Simulation summary

Within GFN1-xTB (tight binding), rock-salt titanium(IV) carbide is found to have a Hill shear modulus of 140.1 GPa, a VRH-averaged elastic modulus E of 358.7 GPa, an elastic stiffness coefficient c11 of 463.1 GPa, an elastic stiffness coefficient c12 of 177.4 GPa, an elastic stiffness coefficient c44 of 138.2 GPa and a Poisson's ratio from the Hill-averaged bulk and shear moduli of 0.281. When it is measured, the shear modulus is 182 GPa (cubic, polycrystal, 293 K, isotropic average from single-crystal data), the Young's modulus is 462 GPa (298 K), the C11 is 500 GPa (NaCl structure), the C12 is 113 GPa (NaCl structure), the C44 is 178.8 GPa and the Poisson's ratio is 0.19 (bulk value).